According to DFT-r2SCAN, the (102) surface of ThMn2Si2 in I4/mmm has a workfunction of 3.59 eV.